First-principles data

## dimer-reconstructed Si(100)-(2×1) surface with each dimer atom capped by one H, etch step (*Si)2(*SiH)SiCl + Cl2(g) → (*Si)2SiCl2 + *SiHCl (Cl2 breaking the Si-Si dimer bond), 1.18 nm² cell
rev-vdW-DF2//r²SCAN+rVV10 results
remark: not checked against measurements
E_ads before reaction (negative = bound): -0.29 eV
energy change from the separated reactants to the product: -3.13 eV

## hydroxylated α-cristobalite SiO2(101) with 4.9 single silanols per nm², reaction In-O-H* + HfCl4 → In-O-HfCl3* + HCl (next cycle's ligand exchange; following O-H* + InMe3 → O-InMe2* + CH4 and then O-InMe2* + H2O → O-InMe(OH)* + CH4 and then O-InMe(OH)* + H2O → O-In(OH)2* + CH4; the grafted In is bonded to one O and one OH of the surface), 1.63 nm² cell
ωB97M-V//r²SCAN+rVV10 results
remark: not checked against measurements
E_ads before reaction (negative = bound): -2.22 eV
reaction energy after desorption of the gaseous product, relative to the separated reactants: -0.59 eV
reaction energy ΔE, separated reactants → separated products, at the most favorable site found: -0.71 eV
reaction energy from separated reactants to adsorbed products, before desorption: -0.94 eV
E_des (product): 0.35 eV